DFT results

Q: What does PBE give for S5 Ta1 V1 (space group Amm2, orthorhombic)?
A: The average volume per atom is 24.0 A^3/atom.

Task: estimate the PBEsol+D3 result for gallium phosphide.
Answer: hole conductivity effective mass (directional harmonic mean) 0.204 m₀
In experiments on GaP (F-43m), the hole mass is 0.67 m_e (sphalerite).

Task: estimate the r²SCAN result for Si8 Ta1 W2 Zr1 (space group C222, orthorhombic) (-3% axial strain along [100] at fixed cross-section).
Answer: density of states N(E) averaged over approximately EF ± 0.4 eV 0.334 states/eV per atom

Task: estimate the PBEsol result for cobalt chloride (space group P-3m1, trigonal) (in the CoBr2 lattice).
Answer: net magnetization 1.00 μB/atom

Q: What does LDA give for Ga3P2As (space group Imm2)?
A: The average volume per atom is 20.8 A^3/atom.

Q: What does MACE-MPA-0 (machine-learned potential) give for Ca1 In1 (space group Pm-3m, cubic)?
A: The shear modulus (VRH average) is 21.41 GPa, the Young's modulus (Voigt–Reuss–Hill average) is 52.17 GPa, the elastic stiffness coefficient c11 is 47.39 GPa, the elastic stiffness coefficient c12 is 22.63 GPa, the elastic stiffness coefficient c44 is 30.89 GPa and the Voigt-Reuss-Hill Poisson ratio ν_VRH is 0.218.

Q: What does WC give for N2 Sc1 Y1 (space group P2/m, monoclinic) (remark: doubtful: it includes the strain energy of another functional's geometry)?
A: The energy difference ΔE with respect to the C2/m ordered configuration is 27.86 meV atom⁻¹.

Task: estimate the PBE result for Cu4 K1 Se3 (space group P4/mmm, tetragonal).
Answer: formation energy -0.35 eV atom⁻¹

Task: estimate the PBEsol result for ordered Sn0.5Si0.5O2 (space group P63mc, hexagonal).
Answer: electron effective mass m* 0.47 m₀

Task: estimate the PBEsol result for Si2C3 (space group I-4m2) (+2.4% uniaxial strain along [001]).
Answer: electron effective mass m* 0.37 m₀

Task: estimate the PBE result for Mo1 Pt4 Si6 Ta1 (space group Pm, monoclinic) (uniaxial strain ∥ [001]: -1.6%).
Answer: average volume per atom 15.1 A^3/atom

Task: estimate the EAM (force field) result for Fe2PtNi (space group I4/mmm).
Answer: elastic stiffness coefficient c44 88.72 GPa, Voigt-Reuss-Hill Poisson ratio ν_VRH 0.380, isotropic aggregate VP 4.260 km/s, shear sound speed (polycrystalline) 1.873 km/s and Debye temperature ΘD from the average sound velocity 276.7 K

Task: estimate the rev-vdW-DF2 result for S2 Se2 Si1 Sn1 (space group P2/m, monoclinic).
Answer: average volume per atom 23.0 A^3/atom

Q: What does PBE give for a free-standing 2D crystal of Re1 Se1 Te1?
A: The density of states N(E) averaged over approximately EF ± 0.2 eV is 0.776 states/eV per atom.

Q: What does SevenNet-0 (machine-learned potential) give for orthorhombic lanthanum scandate?
A: The ΔE relative to I4/mcm is -60.67 meV atom⁻¹.

Q: What does GFN1-xTB (tight binding) give for W3MoS8 (space group P-6m2)?
A: The electron effective mass m* is 0.89 m₀.